First-principles data

[PBE+D3(BJ)] tetragonal barium tetrafluorostannate, Sb-on-Sn substitution, substituted fraction x = 1/4 (remark: doubtful): net spin magnetisation per cell = 0.333 Bohr magnetons, maximum atom-resolved spin moment = 0.035 Bohr magnetons
[PBE+D3(BJ)] RbNaH2O2 in Pm, F substituting for O (5-fold site), under +1% of biaxial strain in the (001) plane (on the ordered crystal's own axes), 12.5% F (remark: doubtful): net spin magnetisation per cell = 0.000 Bohr magnetons, maximum atom-resolved spin moment = 0.000 Bohr magnetons
[GGA-PBE] cubic hafnium silicate (HfSiO4) in F-43m, In-on-Si substitution, substituted fraction x = 1/4: net spin magnetisation per cell = 1 Bohr magnetons, maximum atom-resolved spin moment = 0.059 Bohr magnetons
[PBE+D3(BJ)] cubic ordered Zn0.25Cd0.75O in P-43m, neutral vacancy on the Cd sublattice, 32-site supercell: net spin magnetisation per cell = 2 Bohr magnetons, maximum atom-resolved spin moment = 0.314 Bohr magnetons
[PBE+D4] cubic ordered Al0.75Ga0.25P in P-43m, neutral vacancy on the Al sublattice, 32-site supercell (remark: doubtful: the moment doesn't fit the electron count, so bands are partly filled on this k-mesh): net spin magnetisation per cell = 1.889 Bohr magnetons, maximum atom-resolved spin moment = 0.383 Bohr magnetons
[SCAN] MnCr2S4 in Fd-3m, neutral S interstitial, 28-atom cell: net spin magnetisation per cell = 3.999 Bohr magnetons, maximum atom-resolved spin moment = 4.197 Bohr magnetons
[GGA-PBEsol] cubic ordered Ge0.125Si0.875 in P-43m, neutral vacancy on the Si sublattice (next to 1 Ge and 3 Si), 32-site supercell (remark: doubtful: the moment doesn't fit the electron count, so bands are partly filled on this k-mesh): net spin magnetisation per cell = 0.519 Bohr magnetons, maximum atom-resolved spin moment = 0.041 Bohr magnetons
[LDA] SnSiS4 in P-4m2, Br substituting for S (next to 2 Si), 1 in 16 (remark: doubtful): net spin magnetisation per cell = 0.323 Bohr magnetons, maximum atom-resolved spin moment = 0.044 Bohr magnetons
[vdW-DF-C09] monoclinic ordered Hf0.25Zr0.5Ti0.25O2 in Pm, Bi-on-Ti substitution, substituted fraction x = 1/4 (remark: doubtful): net spin magnetisation per cell = 0.330 Bohr magnetons, maximum atom-resolved spin moment = 0.061 Bohr magnetons
[GGA-PBE] rhombohedral ordered GaP0.5As0.5 in R3m, Ge-on-As substitution (site 1 of 2), substituted fraction x = 1/8 (remark: doubtful): net spin magnetisation per cell = 0.432 Bohr magnetons, maximum atom-resolved spin moment = 0.039 Bohr magnetons
[GGA-PBEsol] monoclinic titanium orthosilicate (TiSiO4) in C2, N-on-O substitution (site 5 of 5), 12.5% N-doped: net spin magnetisation per cell = 1 Bohr magnetons, maximum atom-resolved spin moment = 0.486 Bohr magnetons
[GGA-PBEsol] Ge4Se3Te, Li substituting for Ge (next to 2 Se and 1 Te) in a sheet, 1 in 16 (remark: doubtful: the moment doesn't fit the electron count, so bands are partly filled on this k-mesh): net spin magnetisation per cell = 0.502 Bohr magnetons, maximum atom-resolved spin moment = 0.054 Bohr magnetons